Q: What does r2SCAN give for Hf2SiGeO8 (space group C222)?
A: The low-frequency dielectric constant is 14.5.

Task: estimate the PBEsol result for half-Heusler TiCoAs.
Answer: low-frequency dielectric constant 29.1

Q: What does PBEsol give for CdZn2Te3 (space group Cc) (remark: doubtful)?
A: The low-frequency dielectric constant is 11.7.

Q: What does PBEsol give for In2GaAl3N6 (space group P31m)?
A: The low-frequency dielectric constant is 10.3.